{"compound": "TaMo2TiSi4", "space_group": "Pmm2", "system": "-1.5% uniaxial strain along [010]", "method": "r2SCAN", "lowest optical phonon at the zone centre (negative if imaginary) [cm⁻¹]": 29.32}
{"compound": "AlAg2", "space_group": "Cmmm", "method": "PET-MAD-S 1.6 (machine-learned potential)", "lowest optical phonon at the zone centre (negative if imaginary) [cm⁻¹]": 69.28}
{"compound": "W3V", "space_group": "Immm", "method": "MACE-MPA-0 (machine-learned potential)", "lowest optical phonon at the zone centre (negative if imaginary) [cm⁻¹]": 154.8}
{"compound": "BaCuInSi2", "space_group": "I-4m2", "system": "on the lattice of BaCuAlSi2", "method": "PET-OMat-S (machine-learned potential)", "lowest optical phonon at the zone centre (negative if imaginary) [cm⁻¹]": 49.85}
{"compound": "Au2TiNb2", "space_group": "I4/mmm", "method": "HSE06", "lowest optical phonon at the zone centre (negative if imaginary) [cm⁻¹]": 94.94}
{"compound": "alpha-Bi2SeO5", "space_group": "Aem2", "system": "-1.6% biaxial strain in the (100) plane", "method": "rVV10", "lowest optical phonon at the zone centre (negative if imaginary) [cm⁻¹]": 25.61}
{"compound": "Mg2SrTeO6", "space_group": "R-3", "system": "at 5 GPa", "method": "r2SCAN+D4", "lowest optical phonon at the zone centre (negative if imaginary) [cm⁻¹]": 103.3, "mean electronic relative permittivity": 3.174, "long-wavelength refractive index (mean over directions)": 1.782, "birefringence (extraordinary less ordinary index)": 0.042}
{"compound": "Ga2MnS4", "space_group": "I-4", "system": "+1.5% biaxial strain in the (001) plane", "method": "PBEsol", "lowest optical phonon at the zone centre (negative if imaginary) [cm⁻¹]": 100.3}
{"compound": "Sr3SnO4", "space_group": "Amm2", "method": "PBEsol", "lowest optical phonon at the zone centre (negative if imaginary) [cm⁻¹]": -215.5, "mean electronic relative permittivity": 5.257, "long-wavelength refractive index (mean over directions)": 2.293}
{"compound": "In2SbBi", "space_group": "P-4m2", "method": "PBEsol", "lowest optical phonon at the zone centre (negative if imaginary) [cm⁻¹]": 26.21, "lattice thermal conductivity across the c axis at 300 K [W/(m K)]": 4.588}
{"compound": "Zn2GeO4", "space_group": "Cmmm", "method": "rigid-ion Morse (force field)", "lowest optical phonon at the zone centre (negative if imaginary) [cm⁻¹]": 109.0}
{"compound": "spinel Si3N4", "system": "+2% biaxial strain in the (111) plane", "method": "MACE-MPA-0 (machine-learned potential)", "lowest optical phonon at the zone centre (negative if imaginary) [cm⁻¹]": 291.7}